First-principles data

Within DFT-HSE06, Li2PbCrO4 in I-42m is found to have a net magnetization of 0.25 Bohr magnetons per atom.